Simulation summary

Task: estimate the PBE+D3(BJ) result for ClNZn2 (#156) (under biaxial strain of -1% in the (0001) plane).
Answer: lowest optical phonon at the zone centre (negative if imaginary) 69.50 cm⁻¹

Task: estimate the MACE-MPA-0 (machine-learned potential) result for Ca2NaO10Ta3 (#123).
Answer: lowest optical phonon at the zone centre (negative if imaginary) -113.4 cm⁻¹